| Compound | Symmetry | Case | Method | Result |
|---|---|---|---|---|
| W2Si3C5 | I-4m2 | - | DFT (PBEsol) | formation energy 0.19 eV/atom |
| Co2HfSi2 | I4/mmm | -0.8% equibiaxial strain in (001) | DFT (PBEsol) | volume 12.9 Å³/atom |
| Al2O3 | R3m | +2.4% uniaxial strain along [0001], other dimensions held | DFT (PBE) | mean distance to the nearest neighbour 1.893 Å; shortest distance from Al to its first shell of neighbours 1.753 Å; longest distance from Al to its first shell of neighbours 2.048 Å |
| PdNi2 | Immm | uniaxially strained by +1.5% along [001], zero transverse strain | AM05 | density of states within about 0.2 eV of the Fermi level 1.785 states/eV per atom; mean Fermi velocity 2.212 10⁵ m/s; spin polarisation near the Fermi level -82.58 %; largest spin moment on one atom 0.757 μB |